First-principles data

PBEsol gives Ti5Ru6As [Immm, #71] (remark: without LO-TO splitting) a highest optical phonon frequency at Γ of 340 cm-1.

r2SCAN+rVV10 predicts that Ta2Mo4C5 [P1] has a density of states within about 0.4 eV of the Fermi energy of 0.425 states/eV per atom and an enthalpy of mixing ΔH_mix from the C2/m end members Mo6C5 and Ta6C5 of -13.92 meV atom⁻¹.